Computed values

* monoclinic CaCmV$_{2}$O$_{6}$ in Pc, monoclinic: r²SCAN+U minimum V–O interatomic distance 1.87 angstrom, minimum Ca–O interatomic distance 2.35 angstrom, Cm–O nearest-neighbor distance 2.35 angstrom